| Formula | Space group | Method | Result |
|---|---|---|---|
| cubic Mo6GaGe | Pm-3 | r2SCAN | per-atom electron population of the occupied Mo(4d) states 5.3; mean energy of the filled molybdenum 4d states measured from the Fermi level -2.91 eV; per-atom electron population of the occupied Ga(4s) states 1.0; mean energy of the filled gallium 4s states measured from the Fermi level -7.95 eV; per-atom electron population of the occupied Ga(4p) states 2.3; mean energy of the filled gallium 4p states measured from the Fermi level -3.58 eV |
| monoclinic Cs2FeCl5 | P2_1/c | r2SCAN+U+rVV10 | per-atom electron population of the occupied Cs(5p) states 6.0; occupied Cs 5p band center relative to the valence band maximum -6.39 eV; per-atom electron population of the occupied Fe(3d) states 5.8; occupied Fe 3d band center relative to the valence band maximum -6.11 eV; per-atom electron population of the occupied Cl(3p) states 5.6; occupied Cl 3p band center relative to the valence band maximum -1.92 eV |
| orthorhombic TaCoNi14 | Amm2 | r2SCAN | per-atom electron population of the occupied Ta(5d) states 4.2; mean energy of the filled tantalum 5d states measured from the Fermi level -3.78 eV; per-atom electron population of the occupied Co(3d) states 7.8; mean energy of the filled cobalt 3d states measured from the Fermi level -2.65 eV; per-atom electron population of the occupied Ni(3d) states 8.8; mean energy of the filled nickel 3d states measured from the Fermi level -2.29 eV |
| tetragonal Sc2NiAg | P4/mmm | r2SCAN | per-atom electron population of the occupied Sc(3d) states 1.9; mean energy of the filled scandium 3d states measured from the Fermi level -1.86 eV; per-atom electron population of the occupied Ni(3d) states 8.9; mean energy of the filled nickel 3d states measured from the Fermi level -1.81 eV; per-atom electron population of the occupied Ag(4d) states 9.7; mean energy of the filled silver 4d states measured from the Fermi level -5.72 eV |
| tetragonal Ir5Sn7 | I4mm | r2SCAN | per-atom electron population of the occupied Ir(5d) states 8.2; mean energy of the filled iridium 5d states measured from the Fermi level -2.90 eV; per-atom electron population of the occupied Sn(5s) states 1.4; mean energy of the filled tin 5s states measured from the Fermi level -7.91 eV; per-atom electron population of the occupied Sn(5p) states 2.5; mean energy of the filled tin 5p states measured from the Fermi level -3.95 eV |
| CoRh2Ge4 | C2/m | r2SCAN | per-atom electron population of the occupied Ge(4p) states 2.5; mean energy of the filled germanium 4p states measured from the Fermi level -3.43 eV |
| La5Fe2Bi | Fmmm | r2SCAN | per-atom electron population of the occupied La(5d) states 2.3; mean energy of the filled lanthanum 5d states measured from the Fermi level -1.53 eV; per-atom electron population of the occupied La(4f) states 0.2; mean energy of the filled lanthanum 4f states measured from the Fermi level -1.09 eV; per-atom electron population of the occupied Fe(3d) states 6.7; mean energy of the filled iron 3d states measured from the Fermi level -2.41 eV |
| Hf3RhZn2 | P4/mmm | r2SCAN | per-atom electron population of the occupied Hf(5d) states 3.3; mean energy of the filled hafnium 5d states measured from the Fermi level -2.45 eV; per-atom electron population of the occupied Rh(4d) states 8.3; mean energy of the filled rhodium 4d states measured from the Fermi level -3.39 eV; per-atom electron population of the occupied Zn(3d) states 9.9; mean energy of the filled zinc 3d states measured from the Fermi level -7.58 eV |
| orthorhombic V6W5Mo | Immm | r2SCAN | per-atom electron population of the occupied V(3d) states 3.9; mean energy of the filled vanadium 3d states measured from the Fermi level -1.60 eV; per-atom electron population of the occupied W(5d) states 5.1; mean energy of the filled tungsten 5d states measured from the Fermi level -2.18 eV; per-atom electron population of the occupied Mo(4d) states 5.4; mean energy of the filled molybdenum 4d states measured from the Fermi level -2.13 eV |
| RbHgSnTe3 | Cmcm | r2SCAN+rVV10 | per-atom electron population of the occupied Rb(4p) states 6.0; mean energy of the filled rubidium 4p states measured from the Fermi level -11.44 eV; per-atom electron population of the occupied Hg(5d) states 10; mean energy of the filled mercury 5d states measured from the Fermi level -7.04 eV; per-atom electron population of the occupied Sn(5s) states 1.7; mean energy of the filled tin 5s states measured from the Fermi level -6.54 eV |
| hexagonal ordered MnTe0.75Se0.25 | P-6m2 | r2SCAN | per-atom electron population of the occupied Mn(3d) states 5.4; occupied Mn 3d band center relative to the valence band maximum -3.62 eV; per-atom electron population of the occupied Te(5s) states 1.9; occupied Te 5s band center relative to the valence band maximum -11.65 eV; per-atom electron population of the occupied Te(5p) states 4.9; occupied Te 5p band center relative to the valence band maximum -3.23 eV |
| tetragonal Li2CaTa2O7 | I4/mmm | r2SCAN | per-atom electron population of the occupied Ta(5d) states 2.4; occupied Ta 5d band center relative to the valence band maximum -4.01 eV; per-atom electron population of the occupied O(2p) states 5.0; occupied O 2p band center relative to the valence band maximum -2.42 eV |